1. the reaction CH3CHC* → CH2CHC* + H* on N-terminated ε-TaN(10-11): harmonic transition-state theory on rev-vdW-DF2 (remark: this method missed its lab check on barriers) log10 of the rate constant of the forward reaction in s⁻¹ at 200 °C 5.9, log10 of the rate constant of the forward reaction in s⁻¹ at 300 °C 7.0, log10 of the rate constant of the forward reaction in s⁻¹ at 400 °C 7.8, base-10 logarithm of the per-site reverse rate constant in s⁻¹ at 300 °C and unit coverages 0.7